* dissociation of adsorbed CHC to adsorbed CH and C on the Mo(110) surface with atomic oxygen preadsorbed at a coverage of 6.2 nm⁻², 1.12 nm² surface supercell: harmonic transition-state theory on r²SCAN+rVV10//rev-vdW-DF2 (remark: the same calculation in rev-vdW-DF2 missed its lab check on clean surfaces' barriers) log10 of the forward rate constant in s⁻¹ (200 °C) -2.0, log10 of the forward rate constant in s⁻¹ (300 °C) 0.6, log10 of the forward rate constant in s⁻¹ (400 °C) 2.5